Calculated properties

AlN(0001) surface with 3/4 of the topmost Al atoms terminated by OH and the remaining 1/4 by H2O, surface Al atom (bonded to 3 N, and to O of the adsorbate; 1.8 Å below the adsorbate-free surface's top heavy atom) beside reacted acetic acid (split into C2H3O2 (on Al) and H (on O)), areal coverage of 1.00 per square nanometer / r2SCAN ΔSCF on r2SCAN+rVV10 geometries (remark: its lab check passed, but had no case like this; the slab has an unscreened polarization field; the surface is metastable, as it has a lower form; the slab's own field lowers the top's lines by roughly 0.55 eV against the substrate's; its calibration, in a metal, may not carry over; other products may be lower) / Al 2p3/2 binding energy (referenced to the vacuum level of the adsorbate-free surface, calibrated to one measured line) 78.70 eV
clean Al(111), surface Al atom (bonded to H and 6 Al; 0.3 Å above the adsorbate-free surface's top heavy atom) beside the adsorbed product of the step SiH3* → SiH2* + H* (earlier: SiH4 dissociates at its bond to H), areal coverage of 0.91 per square nanometer / r2SCAN ΔSCF on r2SCAN+rVV10 geometries (remark: its lab check passed, but had no case like this; the product may have lower forms) / Al 2p3/2 core-level binding energy (CLBE, Fermi-level reference, aligned to one measured peak) 72.46 eV / Al 2p3/2 relative binding energy (substrate line set to zero) -0.19 eV / initial-state Al 2p3/2 chemical shift referenced to the substrate signal -0.28 eV / final-state (screening) contribution to the Al 2p3/2 binding energy shift from the substrate line 0.09 eV
hydroxylated α-Al2O3 (0001) facet with bridge-bonded OH at a surface concentration of 15.3/nm², Al atom (in CH3AlClO3; bonded to C and Cl, and to 3 O of the surface) of the adsorbed product of the step O-AlMeCl* + O3 → O-AlCl(CH2-OOOH)* (earlier: AlMe2Cl monomer binds at O-H and loses Me as CH4), areal coverage of 0.73 per square nanometer / r2SCAN ΔSCF on r2SCAN+rVV10 geometries (remark: its lab check passed, but had no case like this; its calibration, in a metal, may not carry over; the product may have lower forms) / Al 2p3/2 binding energy (referenced to the vacuum level of the adsorbate-free surface, calibrated to one measured line) 78.02 eV